* Sc3Si5 on top of AlGaSb2(110): r²SCAN with HSE06 band edges (remark: this method failed a lab check: a barrier's change between two contacts on one III–V crystal; this method failed a lab check: a barrier's change between two nitrides or other such compounds on Si or Ge) electron Schottky barrier 0.386 eV, hole Schottky barrier 0.462 eV
* titanium(10-10) contact to copper cadmium germanium sulfide (010): r²SCAN+rVV10 with HSE06 band edges (remark: this method failed a lab check: a barrier's change between two metals on one substrate) electron Schottky barrier 0.977 eV, hole Schottky barrier 0.721 eV
* TiRu(110) contact to indium phosphide (110): r²SCAN+rVV10 with HSE06 band edges (remark: this method failed a lab check: a barrier's change between two metals on one substrate) electron Schottky barrier -0.0303 eV, hole Schottky barrier 1.41 eV
* CoPt(100) contact to tin diselenide (0001): r²SCAN+rVV10 with HSE06 band edges (remark: this method failed a lab check: a barrier's change between two metals on one substrate) electron Schottky barrier 0.228 eV, hole Schottky barrier 1.04 eV
* monolayer PtTe2 on TaS2: r²SCAN+rVV10 with HSE06 band edges (remark: this method failed a lab check: a barrier's change between two contacts, against spectra) electron Schottky barrier 1.05 eV, hole Schottky barrier -0.404 eV
* erbium arsenide (100) contact to cubic cadmium selenide (100): r²SCAN+rVV10 with HSE06 band edges (remark: this method failed a lab check: a barrier's change between two metals on one substrate; 4f levels left out) electron Schottky barrier 0.0777 eV, hole Schottky barrier 1.31 eV
* lanthanum monogermanide on top of germanium(100): r²SCAN with HSE06 band edges electron Schottky barrier 0.412 eV, hole Schottky barrier 0.240 eV
* ScPd3(111) contact to MgB9N(0001): r²SCAN+rVV10 with HSE06 band edges (remark: this method failed a lab check: a barrier's change between two metals on one substrate) electron Schottky barrier 1.03 eV, hole Schottky barrier 1.32 eV
* hafnium(10-10) contact to yttrium oxyorthogermanate (20-1): r²SCAN+rVV10 with HSE06 band edges (remark: this method failed a lab check: a barrier's change between two metals on one substrate) electron Schottky barrier 1.18 eV, hole Schottky barrier 4.69 eV
* 4H-SiC covered by a-LaTaO4: r²SCAN with hybrid band edges (remark: a learned potential made the glass; this method failed a lab check: barrier for electrons) conduction band offset (LaTaO4 relative to 4H-SiC) 0.462 eV
* PrMg2(100) contact to Cu2ZnSiTe4(001): r²SCAN+rVV10 with HSE06 band edges (remark: this method failed a lab check: a barrier's change between two metals on one substrate; 4f levels left out) electron Schottky barrier 0.216 eV, hole Schottky barrier 0.662 eV
* diplatinum silicide (112) contact to InGaSb2(100) [zincblende (110)]: r²SCAN+rVV10 with HSE06 band edges (remark: this method failed a lab check: a barrier's change between two metals on one substrate) electron Schottky barrier -0.177 eV, hole Schottky barrier 0.289 eV
* Be on SiGe(001): r²SCAN with HSE06 band edges electron Schottky barrier 0.773 eV, hole Schottky barrier 0.261 eV
* P42/mnm RuO2(100) on P-62m CaP(10-10): r²SCAN+rVV10 with HSE06 band edges (remark: this method failed a lab check: a barrier's change between two metals on one substrate) electron Schottky barrier 0.838 eV, hole Schottky barrier 0.189 eV
* silver on top of Ga2AsSb(110): r²SCAN with HSE06 band edges (remark: this method failed a lab check: a barrier's change between two contacts on one III–V crystal; this method failed a lab check: a barrier's change between two nitrides or other such compounds on Si or Ge) electron Schottky barrier 0.253 eV, hole Schottky barrier 0.159 eV
* copper on top of AlGaAs2(110): r²SCAN with HSE06 band edges (remark: this method failed a lab check: a barrier's change between two contacts on one III–V crystal; this method failed a lab check: a barrier's change between two nitrides or other such compounds on Si or Ge) electron Schottky barrier 0.824 eV, hole Schottky barrier 0.915 eV